Calculated properties

Crystal, System, Functional, Remark, Result
H-passivated Si(100)-2×1 (one H on every dimer atom) after an uptake of 3.4 HF/nm², "recoil ejection of F from the surface, outermost F atom with 1 F-Si bond to the surface, recoil along the outward surface normal, 1.18 nm² cell, 0 K", r2SCAN+rVV10 on r2SCAN geometries, the same calculation in r2SCAN missed its lab check on differences between elements' cohesive energies, "E_removal (neutral F to infinite separation, unrelaxed) 6.77 eV"
"reconstructed clean m-HfO₂(001) surface, subsequently with S substituted for O at 2.8 nm⁻²", "recoil ejection of HfS from the surface, HfS (bridging ligands included) kicked normal to and out of the surface, 4 Hf-O, 1 Hf-S and 1 S-Hf bonds to the surface, Hf lying 1.16 Å below the top atom, 1.06 nm² lateral cell, 0 K", r2SCAN+rVV10 on r2SCAN geometries, not checked against measurements, energy required to fully detach neutral HfS without re-optimisation of either fragment 19.97 eV